Computed values

1. (310) zircon-type LuVO₄ surface: r2SCAN+rVV10 surface energy γ 1.03 J/m2
2. (001) TiSe₃ surface (P2₁/m, no. 11): r2SCAN+D4 surface energy γ 0.15 J/m2
3. (11-1) CuAlSeS surface (Cc, no. 9): r2SCAN surface energy γ 0.53 J/m2
4. (211) Pb₁₅ZnTe₁₆ surface (Im-3m, no. 229): r2SCAN surface energy γ 0.30 J/m2
5. EuMg2As2 (P-3m1), (10-11) surface: r2SCAN surface energy γ 0.60 J/m2
6. Mn5Sn7 (I4mm), (111) surface: r2SCAN surface energy γ 0.71 J/m2
7. (01-13) HgCd₂Te₃ surface (P3m1, no. 156): r2SCAN+rVV10 (remark: perhaps lowered by a distortion) surface energy γ 0.37 J/m2
8. La4Pd3Cu (Pmm2), (112) surface: LDA surface energy γ 1.07 J/m2
9. (110) Y₂Sc₃Rh₂ surface (C2/c, no. 15): r2SCAN surface energy γ 1.25 J/m2
10. (100) Cs₃AuSn₄ surface (Pmmn, no. 59): r2SCAN surface energy γ 0.24 J/m2
11. (011) TlAgTe surface (Pnma, no. 62): r2SCAN+rVV10 (remark: perhaps lowered by a distortion) surface energy γ 0.45 J/m2
12. ZrTi2 (P6/mmm), (10-12) surface: r2SCAN+rVV10 surface energy γ 2.29 J/m2
13. (10-17) Ba₃Y₄O₉ surface (R32, no. 155): r2SCAN+rVV10 surface energy γ 1.19 J/m2
14. (111) PdIn surface (Pm-3m, no. 221): r2SCAN surface energy γ 1.01 J/m2
15. Na3BN2 (P21/c), (110) surface: r2SCAN+rVV10 surface energy γ 0.67 J/m2
16. (121) BaPd₃Sb surface (Imma, no. 74): r2SCAN+rVV10 surface energy γ 1.07 J/m2
17. (100) Zr₂ZnGa₂ surface (P4/mbm, no. 127): r2SCAN surface energy γ 1.65 J/m2
18. (112) ordered BeSn₀.₅Si₀.₅P₂ surface (I-4, no. 82): r2SCAN (remark: may be polar) surface energy γ 1.20 J/m2
19. (100) BaCdSe₂ surface (Pnma, no. 62): r2SCAN+rVV10 surface energy γ 0.64 J/m2
20. (011) AuIn₃₂As₇P₂₄ surface (Cmm2, no. 35): r2SCAN+rVV10 surface energy γ 0.98 J/m2
21. Sc2GaP (Cmcm), (101) surface: r2SCAN surface energy γ 1.03 J/m2
22. (100) Tl₂ZnSnSe₄ surface (I-42m, no. 121): r2SCAN surface energy γ 0.20 J/m2
23. (023) Hf₂ZrN₄ surface (Cmcm, no. 63): r2SCAN surface energy γ 1.73 J/m2
24. (121) PbZn₁₅Si₈O₃₂ surface (P1, no. 1): r2SCAN surface energy γ 0.69 J/m2
25. ZrS3 (P21/m), (001) surface: r2SCAN+D4 surface energy γ 0.13 J/m2
26. (110) Cr₃Au₅ surface (Cmmm, no. 65): r2SCAN+rVV10 surface energy γ 1.64 J/m2
27. (010) Al₃GeCN₃ surface (Pm, no. 6): r2SCAN surface energy γ 2.57 J/m2
28. (100) Pd₄Au surface (I4/m, no. 87): r2SCAN surface energy γ 1.69 J/m2
29. Sc3ZrN4 (Cmmm), (201) surface: r2SCAN surface energy γ 1.44 J/m2
30. (111) Zr₂Ni₂In surface (P4/mbm, no. 127), treated as non-magnetic: r2SCAN surface energy γ 1.84 J/m2
31. Ti4WIr3 (Im-3m), (110) surface: r2SCAN surface energy γ 2.35 J/m2
32. (110) orthorhombic MgGeN₂ surface (Pna2₁, no. 33): r2SCAN (remark: may be polar) surface energy γ 2.10 J/m2